| Formula | Space group | System | Method | Remark | ΔE_sub [eV] |
|---|---|---|---|---|---|
| Zr5Co2Ga | I4/mcm | Pb substituting for Ga, 1 in 4 | PET-MAD-S 1.6 (machine-learned potential) | doubtful: it relaxed to a cell whose proportions differ from the given one's by over 8% | 0.32 |
| Sr5Al6 | P-6m2, No. 187 | La incorporated on the Sr sublattice (14-fold site), 1 out of 20 | PET-OMat-S (machine-learned potential) | - | -0.59 |
| LiHAlPO5 | P-1 | Sb substituting for P, 1 in 4 | HSE06 | - | 5.71 |
| scrutinyite (PbO2) | - | Zn incorporated on the Pb sublattice, 1 out of 8 | r²SCAN+rVV10 | - | 2.72 |
| RhCr3S6 | R-3 | Zn substituting for Cr (site 2 of 2), 1 in 9 | HSE06 | - | 2.43 |
| Cu3AsSe4 | P-43m | Si substituting for As, 1 in 8 | PET-OMAD-S (machine-learned potential) | - | -1.14 |
| wolframite-type ScTaO4 | P2/c | Lu substituting for Sc, 1 in 4 | optB88-vdW | doubtful: it includes the strain energy of another functional's geometry | -0.04 |
| Ca2TaPt3Ge4 | C222, No. 21 | Sb incorporated on the Ge sublattice (site 3 of 3), 1 out of 12 | optB88-vdW | doubtful: it includes the strain energy of another functional's geometry | 0.48 |
| fergusonite YNbO4 | C2/c | H substituting for O (4-fold site), 1 in 16 | SCAN | doubtful: it includes the strain energy of another functional's geometry | 5.32 |
| D019 Fe3Ge | P63/mmc | Cu substituting for Ge, 1 in 6 | HSE06 | - | 0.63 |
| NbW2C3 | P-6m2 | N substituting for C (next to 6 W), 1 in 12 | HSE06 | - | -1.47 |
| TaCrB4 | P6/mmm, No. 191 | Co incorporated on the Cr sublattice, 1 out of 4 | HSE06 | doubtful | 0.88 |